Calculated properties

Calculations on near-interface V_O, SiO₂ on the polar faces of Al₀.₂₅Ga₀.₇₅N (within amorphous SiO₂, 1.0 Å from interface 1 (Al₀.₂₅Ga₀.₇₅N (0001), metal face, against SiO₂), site bound to 1 Al + 1 Si) with HSE06 (remark: one site in one model; includes a wider rearrangement of the stack; this method missed its lab check) yield a transition level above valence band of Al0.25Ga0.75N (+2/0) of 2.25 eV, a transition level below conduction band of Al0.25Ga0.75N (+2/0) of 1.47 eV, a transition level above valence band of amorphous SiO2 (+2/0) of 3.24 eV and a transition level below conduction band of amorphous SiO2 (+2/0) of 4.23 eV.
Calculations on near-interface V_N, Si₃N₄ on the polar faces of Al₀.₂₅Ga₀.₇₅N (site in Al₀.₂₅Ga₀.₇₅N, distance to interface 1 = 3.9 Å, Al₀.₂₅Ga₀.₇₅N(0001) metal face next to Si₃N₄) with r2SCAN (remark: one site in one model; the same calculation in HSE06 missed its lab check) yield a transition level above valence band of Al0.25Ga0.75N (+3/+1) of 0.08 eV, a transition level above valence band of Al0.25Ga0.75N (+1/0) of 2.35 eV and a transition level above valence band of Al0.25Ga0.75N (0/-1) of 2.69 eV.
With TASK, we obtain for near-interfacial aluminum vacancy in the Al₂O₃/Al₀.₂₅Ga₀.₇₅N(0001) system (6.0-Å depth in Al₀.₂₅Ga₀.₇₅N relative to interface 1, (0001) (Ga-polar) Al₀.₂₅Ga₀.₇₅N face adjoining Al₂O₃, bonded to 4 N atoms) (remark: one site in one model; a metastable level in HSE06; the defect moves or rebonds away from this site; a broken-symmetry spin state; the same calculation in HSE06 missed its lab check) a transition level above valence band of Al0.25Ga0.75N (+2/+1) of 0.33 eV.